DFT results

| Compound | Case | Theory | Remark | (+2/0) charge transition level above the VBM of GaN [eV] |
|---|---|---|---|---|
| an N vacancy with added F near the interface of Al2O3 on GaN(0001) | 0.9 Å into the GaN from interface 2, the N face, (000-1), of GaN against Al2O3 | HISS | one site in one model; the same calculation in HSE06 missed its lab check | 3.21 |